{"compound": "CaYF5", "space_group": "P4/mmm", "method": "r²SCAN", "total magnetic moment per atom [Bohr magnetons per atom]": 0.00}